First-principles data

[DFT (PBEsol)] brannerite-type cadmium metavanadate, +1% (010) biaxial strain: maximum first-shell bond length around vanadium = 1.849 Å, strain perpendicular to the (010) plane = -0.621 %
[DFT-LDA] HfTi2VO8 (space group Cmmm), +1.6% biaxial strain in the (010) plane: maximum first-shell bond length around vanadium = 1.951 Å, strain perpendicular to the (010) plane = -0.541 %